Computed values

compound  space group  case  method  remark  result
InP  -  In vacancy next to a P antisite on the In site, charge 0, spin 1/2, about Cs symmetry, nucleus: P with 4 In at 2.56 to 2.57 Å, 4.06 Å from the atom with the most spin  HSE  a lower, rearranged state exists; the isotropic part lacks core polarization  principal ³¹P hyperfine value (smallest in size) 15.9 MHz; principal ³¹P hyperfine value (middle in size) 16.5 MHz; principal ³¹P hyperfine value (largest in size) 58.7 MHz
bare AlN(10-10)  -  C atom (bonded to O and Co, and to N of the surface) of intact adsorbed CoCp(CO)2, coverage 1.08 per nm²  r²SCAN ΔSCF on r²SCAN+rVV10 geometries  not checked against measurements  initial-state part of the C 1s shift (relative to C bonded to O and Co in gaseous CoCp(CO)2) 1.07 eV
Cl elimination from adsorbed SiCl4 to adsorbed SiCl3 on Si-terminated PtSi(011) (lattice axes b < a < c) carrying 10.1 Pt/nm²  -  1.58 nm² cell  rev-vdW-DF2  this method missed its lab check on clean surfaces' barriers; it binds differently on the clean surface  energy of the transition state less that on the clean surface, both relative to the gas -0.51 eV
indium zinc oxide (amorphous, 1 In per 3 Zn)  -  O atom (neighbours Zn at 1.97 Å (which has 4 O), In at 2.04 Å (4 O), In at 2.10 Å (6 O); 2.36 Å from the defect) at interstitial H (charge -1; as H on metal; nearest metals Zn at 1.6 Å, Zn at 1.7 Å, Zn at 2.0 Å, Zn at 2.6 Å and Zn at 3.4 Å)  HSE06 on r²SCAN geometries  such values missed their lab check; a learned potential made the glass; usually not the lowest form at this charge  quadrupole coupling C_Q of ¹⁷O 5.10 MHz; field-gradient asymmetry η 0.33
unsupported (001) nanosheet comprising 6 cationic layers of orthorhombic Pca21-HfO2  -  polar axis c, 1×2 cell, with 1 × (F⁻ added on the positive face and O replaced by F on the negative face) per 52 Å² cell  PBEsol on r²SCAN+rVV10 geometries  not checked against measurements; includes the effect of the field from its faces' net charge; rough, as the bare film leaves this phase  energy change from the bare film (per pair of charges put on the faces, taking up HF and giving off H2O, negative if favorable) -0.276 eV
diffusion of the interstitial C along the coincidence interface of Al-terminated θ-CuAl2(001) with two sheets of graphene  -  matched at 3:20 surface cells, rotated by 15°, graphene strained by 3.5% and -0.4%  RPBE+D4  the same calculation in r2SCAN missed its lab check; an idealized interface; its electronic state is unsure; its dispersion energy is unsure  migration barrier (along [010]) 1.09 eV; migration barrier (along [-100]) 1.09 eV; migration barrier in the easiest direction minus the bulk's 0.23 eV; migration barrier in the easiest direction minus the bulk's, plus the segregation energy 0.26 eV
InN(0001) with co-adsorbed H on surrounding sites  -  reaction CH3* + H* → CH2* + H2(g) (elimination from an adsorbed fragment; the group's H leaves with the other site's H) at two neighbouring top atoms (In-CH3 and In-H), H on three top atoms in four, 1.30 nm² cell  r²SCAN+rVV10  not checked against measurements  reaction energy (to the separated products) 1.58 eV; reaction energy (to the separated products, at the best site found) 1.53 eV; reaction energy (to the adsorbed products, before desorption) 1.45 eV; desorption energy of the gaseous product 0.13 eV
interstitial O near the monoclinic ZrO2(001)/amorphous SiO2 interface  -  2.4 Å into the monoclinic ZrO2 from interface 1, bonded to 1 O at charge +2, bonded to 1 Si + 1 Zr at charge -2  HISS  one site in one model; includes a wider rearrangement of the stack; the defect moves or rebonds away from this site; not converged with the cell's size; its depth differs with its charge; the same calculation in HSE06 missed its lab check  transition level above valence band of monoclinic ZrO2 (+2/0) 2.71 eV
lanthanum-doped cubic SrTiO3 (space group Pm-3m), 12.5% Sr-site substitution, 2.1×10²¹ cm⁻³  -  periodic array of neutral dopants, at the undoped r2SCAN lattice, no spin-orbit coupling  HSE06 on r²SCAN geometries  not checked against measurements; forms that distort the whole host were lower  number of free electrons per dopant 1
CH3CH2OH(ads) → CH3CH2O(ads) + H(ads) on acetylacetonate-covered Mo(110) (2.3 ligands/nm²)  -  1.75 nm² cell, acac: acetylacetonate  harmonic transition-state theory on r²SCAN+rVV10//rev-vdW-DF2  the same calculation in rev-vdW-DF2 missed its lab check on clean surfaces' barriers; the layer has a lower arrangement that the search missed; the barrier may be too high, as the path starts above the reactants' lowest state; any barrier to entering the layer is left out  log10 of the reaction probability per collision from the gas (300 °C, if the layer doesn't block it) 0.0
rhombohedral Bi2Te3  R-3m, rhombohedral  substitutional Sr impurity at the Bi site  DD-RSH-CAM + a hydrogenic model with r²SCAN's band mass  spin-orbit coupling matters here, and is left out; this method missed its lab check  transition level above valence band (0/-1) 0.00 eV; transition level below conduction band (0/-1) 0.70 eV
Zn3MgSe4  P-43m, cubic  substitutional Sn impurity at the Mg site, an ordered alloy  r²SCAN with HSE06 band edges  -  zero phonon line (hole capture at charge +1) 1.32 eV; relaxation energy (hole capture at charge +1) 0.47 eV; mean phonon energy (hole capture at charge +1) 21 meV; lower bound on the Huang Rhys factor (hole capture at charge +1) 22.6; classical barrier to nonradiative capture (hole capture at charge +1) 0.38 eV; emission width at 300 K (hole capture at charge +1) 0.38 eV
isolated Ti adatom on Pt(111) under 1.5% biaxial compressive strain  -  -  GGA-PBEsol  the same calculation in r2SCAN+rVV10 missed its lab check on metal adatoms  adsorption energy from the free atom (negative if bound) -7.252 eV
the reaction Ta(CH3O)4(NH2)* → Ta(CH3O)4(NH)* + H* on N-terminated ε-TaN(10-11)  -  -  harmonic transition-state theory on rev-vdW-DF2  this method missed its lab check on barriers  log10 of the backward rate constant in s⁻¹ (300 °C, per site at unit coverages) -4.5
F out-diffusion at the Si-terminated hexagonal MoSi2(10-11) surface  -  the most weakly bound atom of an adsorbed layer of 5.6 F atoms/nm² (4 per cell), with the others left on the surface, from its most stable site up to 2.15 Å deep to that on the surface  rev-vdW-DF2  not checked against measurements; metastable, as a structure with a displaced host atom lies lower; the saddle leads to a state with another adatom moved; not the effective barrier, as the route passes a lower minimum that would trap the atom  energy of the saddle point relative to the starting site (without zero-point energy) 0.22 eV
gaseous PMe(NEtMe)  -  name: (ethylmethylamido)(methyl)phosphorus  ωB97M-V//ωB97X-D3(BJ)  not checked against measurements  adiabatic ionization energy 6.05 eV
GaP  F-43m, cubic  P recoil, bonded to 4 Ga, 144-atom cell at 0 K, kicked along [1 0.08 0.09], 55° from pointing at a bonded neighbour, on a line that passes 1.4 Å from the Ga atom 4.3 Å ahead  r²SCAN molecular dynamics  -  greatest kinetic energy of any other atom (after a recoil of 6.91 eV) 0.9 eV; greatest kinetic energy of any other atom (after a recoil of 9.95 eV) 2.4 eV; greatest kinetic energy of any other atom (after a recoil of 11.9 eV) 1.4 eV; greatest kinetic energy of any other atom (after a recoil of 14.3 eV) 2.5 eV; greatest kinetic energy of any other atom (after a recoil of 15.7 eV) 1.7 eV; greatest kinetic energy of any other atom (after a recoil of 17.2 eV) 2.1 eV
(010)-oriented β-Ga2O3 with a hydroxylated surface (terminal OH: 5.8 × 10¹⁴ cm⁻², bridging OH: 5.8 × 10¹⁴ cm⁻²)  -  Ga atom (in CH3Ga; bonded to C, and to 4 O of the surface) of the adsorbed product of the step O-H* + O-GaMe2* → (O)2GaMe* + CH4 (earlier: GaMe3 binds at O-H and loses Me as CH4), coverage 0.73 per nm²  PBEsol ΔSCF on r²SCAN+rVV10 geometries  its lab check passed, but had no case like this; the product may have lower forms  core-level Ga 2p3/2 binding-energy shift (relative to the substrate's own line) -0.29 eV
vacancy-compensated, anion-doped Pca2₁ Hf0.5Zr0.5O2 with N on 3.12% of anion sites and 1.56% of O sites empty  -  (111) film at +2% biaxial strain, one quasi-random Hf16Zr16O61N2 cell  r²SCAN+rVV10  -  mean Born effective charge of Hf 5.21 e; mean Born effective charge of Zr 5.26 e; mean Born effective charge of O -2.65 e; mean Born effective charge of N -3.10 e
iodine-doped 2H-MoS2 (P63/mmc) at a doping level of 7.7×10²⁰ atoms/cm³ (2.08% S-site substitution)  -  bulk layered crystal, periodic array of neutral dopants, at the undoped r2SCAN+rVV10 lattice, no spin-orbit coupling  r²SCAN on r²SCAN+rVV10 geometries  not checked against measurements; its carriers are neither clearly free nor bound  energy of the conduction valley at K relative to the band edge (undoped host) 0.064 eV; change on doping in the energy of the conduction valley at K relative to the band edge 0.108 eV
amorphous In-Ga-Zn oxide (In:Ga:Zn = 4:1:1)  -  O atom (of a hydroxyl; neighbours In at 2.21 Å (which has 5 O), In at 2.39 Å (5 O), In at 2.41 Å (5 O); H at 0.968 Å; 0.97 Å from the defect) at interstitial H (charge -1; as a hydroxyl; nearest metals In at 2.6 Å, In at 2.7 Å, In at 2.7 Å, In at 2.7 Å and In at 2.7 Å)  LAK on r²SCAN geometries  such values missed their lab check; a learned potential made the glass; the structure isn't a minimum in HSE06; it may ionize in a larger cell; metals trap two of the electrons, and in HSE06 such forms are almost never as stable as charge +1  quadrupole coupling C_Q of ¹⁷O -7.24 MHz; field-gradient asymmetry η 0.49
orthorhombic Pca2₁ Hf0.5Zr0.5O2  -  (011) film at -2% biaxial strain, one quasi-random Hf16Zr16O64 cell, lowest unconstrained path found for polarization reversal in 32 formula units  GGA-PBEsol  not checked against measurements; the path passes a structure below both polar states  switching barrier 21.8 meV per formula unit
oxygen interstitial (O_i) in a-In-Ga-Zn-O with In:Ga:Zn = 1:4:1  -  mean over sites  DD-PBE0  a learned potential made the glass; not checked against measurements; it may sooner change its charge at most sites; a lower hop is often missed  lowest single-hop barrier (charge 0, the O-O bond passes to another pair of O) 1.51 eV
Ru/o-Hf0.5Zr0.5O2/Ru stack in short circuit ((111)-oriented Pca2_1 film, (0001)-oriented metal)  -  6 cation planes thick, ordered alloy, hcp Ru strained to fit the film, abrupt single-domain model, polarization counted from cubic fluorite, with In in place of all the outermost cations and 1/2 O removed for each outermost cation at its top interface, polarized toward the top interface  LDA on r²SCAN+rVV10 geometries  not checked against measurements  out-of-plane electric field in the film (negative if it opposes the polarization) 6.5 MV/cm
CuI···CH3CH2I precursor complex on the gas-phase oxidative-addition pathway to Cu(C2H5)I2  -  singlet  r²SCAN-D4//ωB97X-D3(BJ)  not checked against measurements  enthalpy at 298 K relative to the separated reactants -128.7 kJ/mol
N on Si's site near the interface of pseudomorphic Si0.75Ge0.25 on Si(001)  -  0.3 Å into the Si0.75Ge0.25 from interface 1, at a site bonded to 1 Ge + 3 Si, Fermi level at the VBM of Si0.75Ge0.25, against N2 molecules and Si  r²SCAN  one site in one model; not checked against measurements  formation energy (charge +1) 1.42 eV; formation energy (charge 0) 1.25 eV; formation energy (charge -1) 1.59 eV
pristine (110) face of RuAl  -  ordered monolayer of the alcohol C10H5F17O (R-OH → RO* + ½ H2, R = 1H,1H,2H,2H-perfluorodecyl), 3.19 molecules per nm², 2 per cell  rev-vdW-DF2  not checked against measurements; r2SCAN+rVV10's magnetism here may be an artefact  reaction energy per molecule (from the uncoated surface and the gas, negative if favourable) -1.71 eV; reaction energy per area (from the uncoated surface and the gas, negative if favourable) -5.4 eV/nm²; work function of the uncoated surface 4.97 eV
uncovered TiN(100) substrate  -  one impact of a neutral 50 eV Ar atom, incident at 55° from the normal, on a line that passes 1.00 Å from N at the top and 0.68 Å from Ti 0.2 Å below the top, slab at 0 K, depths below the host's highest atom, negative above it  r²SCAN molecular dynamics  one trajectory, not a mean  depth of the projectile (at 0.8 fs) -4.03 Å; depth of the projectile (at 5 fs) -3.66 Å; depth of the projectile (at 9.2 fs) -3.29 Å; depth of the projectile (at 13.4 fs) -2.91 Å; depth of the projectile (at 17.6 fs) -2.54 Å; depth of the projectile (at 21.8 fs) -2.17 Å
a 6-atom Ag cluster on bare Ge(100), with buckled dimers (p(2×2))  -  lowest form found, unreacted with the surface  rev-vdW-DF2  the same calculation in r2SCAN+rVV10 missed its lab check; may include a change of the surface itself  binding energy per atom against isolated adatoms (positive if bound) 0.25 eV
W  Im-3m, cubic  vacancy-mediated Ir diffusion, on W's site, paired with a vacancy of W  optB86b-vdW on r²SCAN geometries  the same calculation in r2SCAN missed its lab check on differences between solutes  activation energy of diffusion with equilibrium vacancies 4.22 eV; activation energy of diffusion at a fixed vacancy concentration 0.95 eV
hydroxylated anatase TiO2(001), with 4.7 terminal OH per nm²  -  Si atom (in C4H13N2Si; bonded to H and 2 N, and to O of the surface) of the adsorbed product of the step O-H* + SiH(NMe2)3 → O-SiH(NMe2)2* + HNMe2, coverage 0.78 per nm²  HSE06 ΔSCF on r²SCAN+rVV10 geometries  not checked against measurements; the real surface's full reconstruction is left out; the product may have lower forms  core-level Si 2p3/2 binding-energy shift (relative to Si bonded to H and 3 N in gaseous SiH(NMe2)3) 0.69 eV
polar orthorhombic (Pca21) ZrO2 with La on 6.25% of the cation sites and compensating vacancies on 1.56% of the O sites  -  (111) film at 0% biaxial strain, one quasi-random Zr30La2O63 cell, uniform polarization reversal with the polar and spacer layers swapping roles  r²SCAN  not checked against measurements  switching barrier 34.2 meV per formula unit; energy of the reversed state relative to the start, with the dopants left in place 24.9 meV per formula unit; spontaneous polarization (half the charge switched along c) 42.7 μC/cm²